First-principles data

| Crystal | System | Functional | Remark | Result |
|---|---|---|---|---|
| monoclinic HfO$_2$ ($\bar{1}$11) surface after fluorination (18.3 × 10¹⁴ F atoms/cm²) | Cl atom (bonded to Hf, and to Hf of the surface) of intact adsorbed HfCl4, adsorbate coverage of 0.76 per nm² | r2SCAN ΔSCF on r2SCAN+rVV10 geometries | not checked against measurements; the surface is metastable, as it has a lower form; partly dissociated, with a bond stretched by over 18%; a bond of the surface opens | core-level Cl 2p3/2 binding-energy shift (relative to Cl bonded to Hf in gaseous HfCl4) -0.68 eV; initial-state part of the Cl 2p3/2 shift (relative to Cl bonded to Hf in gaseous HfCl4) 0.49 eV; final-state (screening) part of the Cl 2p3/2 shift (relative to Cl bonded to Hf in gaseous HfCl4) -1.17 eV |
| SiO$_2$ (amorphous, 4.1 surface OH per nm²) | Cl atom (in C2H6ClSi; bonded to Si; accepting an H bond from O) of the adsorbed product of the step O-H* + SiMe3Cl → O-SiMe2Cl* + CH4, adsorbate coverage of 0.69 per nm² | HSE06 ΔSCF on r2SCAN+rVV10 geometries | not checked against measurements; one small patch, and a learned potential made the glass; the surface is metastable, as it has a lower form; the product may have lower forms | core-level Cl 2p3/2 binding-energy shift (relative to Cl bonded to Si in gaseous SiMe3Cl) 0.34 eV |
| bare Ir(111) surface | Cl atom (in Cl3Sn; bonded to Sn, and to Ir of the surface; one of 3 alike) of reacted SnCl4 (split into Cl3Sn (on Ir) and Cl (on Ir)), adsorbate coverage of 0.98 per nm² | RPBE ΔSCF on r2SCAN+rVV10 geometries | not checked against measurements; other products may be lower | core-level Cl 2p3/2 binding-energy shift (relative to Cl bonded to Sn in gaseous SnCl4, after adding the adsorbate-free surface's work function) -3.03 eV |
| Ru(0001) with one hcp-bound O atom per four top-layer Ru atoms (2×2 periodicity) | Cl atom (in Cl3Hf; bonded to Hf, and to Ru of the surface; one of 2 alike) of the adsorbed product of the step HfCl4 → HfCl3* + Cl*, adsorbate coverage of 0.99 per nm² | PBEsol ΔSCF on r2SCAN+rVV10 geometries | not checked against measurements; the product may have lower forms | core-level Cl 2p3/2 binding-energy shift (relative to Cl bonded to Hf in gaseous HfCl4, after adding the adsorbate-free surface's work function) -2.27 eV |
| bare m-ZrO$_2$($\bar{1}$11) surface | Cl atom (bonded to Hf, and to Zr of the surface; one of 2 alike) of intact adsorbed HfCl4, adsorbate coverage of 0.75 per nm² | HSE06 ΔSCF on r2SCAN+rVV10 geometries | not checked against measurements; partly dissociated, with a bond stretched by over 18% | core-level Cl 2p3/2 binding-energy shift (relative to Cl bonded to Hf in gaseous HfCl4) -2.55 eV |
| fluorinated wurtzite ZnO(10-10), with 11.9 F per nm² | Cl atom (bonded to 2 Zn of the surface) of reacted HfCl4 (split into Cl3Hf (on F, O and Zn) and Cl (on Zn)), adsorbate coverage of 0.75 per nm² | r2SCAN ΔSCF on r2SCAN+rVV10 geometries | not checked against measurements; the surface is metastable, as it has a lower form; other products may be lower | core-level Cl 2p3/2 binding-energy shift (relative to Cl bonded to Hf in gaseous HfCl4) -0.61 eV; initial-state part of the Cl 2p3/2 shift (relative to Cl bonded to Hf in gaseous HfCl4) 0.58 eV; final-state (screening) part of the Cl 2p3/2 shift (relative to Cl bonded to Hf in gaseous HfCl4) -1.19 eV |
| bare Pt(111) | Cl atom (in Cl2MoO; bonded to Mo; one of 2 alike) of the adsorbed product of the step MoO2Cl2 → MoOCl2* + O*, coverage 0.94 per nm² | PBEsol ΔSCF on r2SCAN+rVV10 geometries | not checked against measurements; the program warned about the relaxation's electronic state; the product may have lower forms | core-level Cl 2p3/2 binding-energy shift (relative to Cl bonded to Mo in gaseous MoO2Cl2, after adding the adsorbate-free surface's work function) -2.75 eV |
| clean β-Si$_3$N$_4$(0001) surface | Cl atom (bonded to Si of the surface) of reacted HCl (split into Cl (on Si) and H (on N)), adsorbate coverage of 0.67 per nm² | r2SCAN ΔSCF on r2SCAN+rVV10 geometries | not checked against measurements; the surface is metastable, as it has a lower form; other products may be lower | core-level Cl 2p3/2 binding-energy shift (relative to Cl bonded to H in gaseous HCl) -2.46 eV; initial-state part of the Cl 2p3/2 shift (relative to Cl bonded to H in gaseous HCl) -0.20 eV; final-state (screening) part of the Cl 2p3/2 shift (relative to Cl bonded to H in gaseous HCl) -2.26 eV |